Simulation summary

Task: estimate the B3LYP-D4/C-PCM with 12 explicit outer waters result for [Fe(C5H7O2)(OH)(H2O)3]+ (solvent: water) (octahedral, sextet, ligand bound by 2 carbonyl O; ligand, in any protonation state: acetylacetonate).
Answer: mean bond length from Fe to the ligand's carbonyl O 2.012 Å, mean Fe–O(hydroxo) distance 1.907 angstrom, average Fe–O distance to the coordinated water molecules 2.115 angstrom, number of hydrogen bonds donated to outer-sphere water molecules 7 and number of H-bonds accepted from outer-shell waters 3